Computed values

According to DFT-LDA, wurtzite AlN doped with Zr (6.25% of cation sites), charge-compensated by cation vacancies (2.08% of cation sites) (no applied stress, one SQS realization with cell contents Al44Zr3N48) (remark: the same calculation in r2SCAN+rVV10 missed its lab check) has an electromechanical coupling factor kt² of 13.2 %.

At the HSE06 hybrid DFT level, wurtzite Al0.75Sc0.25N with C on 4.17% of the anion sites and O on 4.17% of the anion sites (stress-free, one quasi-random Al36Sc12C2N44O2 cell) (remark: the same calculation in r2SCAN+rVV10 missed its lab check) shows an electromechanical coupling factor kt² of 18.0 %.

At the DFT (PBEsol) level, Sc-substituted wurtzite AlN (33.3% cation-site substitution) ((0001) film, +2% biaxial strain, one Al32Sc16N48 SQS) (remark: the same calculation in r2SCAN+rVV10 missed its lab check) shows an electromechanical coupling factor kt² of 39.6 %.

According to DFT (PBEsol), wurtzite GaN with La on 25% of the cation sites (stress-free, one quasi-random Ga36La12N48 cell) (remark: not checked against measurements) has an electromechanical coupling factor kt² of 3.2 %.

According to r2SCAN+rVV10, wurtzite GaN with Sc on 41.7% of the cation sites ((0001) film at +1% biaxial strain, one quasi-random Ga28Sc20N48 cell) (remark: not checked against measurements) has an electromechanical coupling factor kt² of 20.6 %.

According to HSE06 hybrid DFT, Li-Ti co-doped wurtzite AlN with 8.33% Li and 16.7% Ti on the cation sites (no applied stress, one SQS realization with cell contents Al36Ti8Li4N48) (remark: the same calculation in r2SCAN+rVV10 missed its lab check) has an electromechanical coupling factor kt² of 12.5 %.

At the r2SCAN meta-GGA level, wurtzite GaN with Zn on 33.3% of the cation sites and Ta on 16.7% of the cation sites (stress-free, one quasi-random Ga24Zn16Ta8N48 cell) (remark: not checked against measurements) shows an electromechanical coupling factor kt² of 4.7 %.

According to DFT (PBEsol), Y-substituted wurtzite GaN (16.7% cation-site substitution) ((0001) film, 0% biaxial strain, one Ga40Y8N48 SQS) (remark: not checked against measurements) has an electromechanical coupling factor kt² of 5.5 %.

At the DFT-LDA level, Zn-Mo co-doped wurtzite GaN with 6.25% Zn and 2.08% Mo on the cation sites (no applied stress, one SQS realization with cell contents Ga44Zn3MoN48) (remark: not checked against measurements) shows an electromechanical coupling factor kt² of 1.7 %.

At the r2SCAN meta-GGA level, La-substituted wurtzite AlN (8.33% cation-site substitution) ((0001) film, -1% biaxial strain, one Al44La4N48 SQS) (remark: the same calculation in r2SCAN+rVV10 missed its lab check) shows an electromechanical coupling factor kt² of 4.4 %.

According to r2SCAN meta-GGA, Zn-Si co-doped wurtzite AlN with 16.7% Zn and 16.7% Si on the cation sites ((0001) film, +2% biaxial strain, one Al32Zn8Si8N48 SQS) (remark: the same calculation in r2SCAN+rVV10 missed its lab check) has an electromechanical coupling factor kt² of 6.9 %.

According to HSE06 hybrid DFT, Gd-substituted wurtzite Al0.75Sc0.25N (4.17% cation-site substitution) (no applied stress, one SQS realization with cell contents Al34Sc12Gd2N48) (remark: the same calculation in r2SCAN+rVV10 missed its lab check) has an electromechanical coupling factor kt² of 15.6 %.